Compound, Case, Theory, Remark, "Energy change from the stoichiometric interface (relative to F2 at 0 K, uncorrected) [eV per F added]"
"MFM capacitor at 0 V (ferroelectric: Pca21 Hf0.5Zr0.5O2 (111), both electrodes: Rh (111))", "6 cation planes thick, ordered alloy, fcc Rh strained to fit the film, abrupt single-domain model, polarization counted from cubic fluorite, with 1/2 F added for each outermost cation at its top interface, polarized toward the top interface", PBEsol on r²SCAN+rVV10 geometries, not checked against measurements; the film became distorted at an interface; includes any change in the interface's reconstruction, -3.00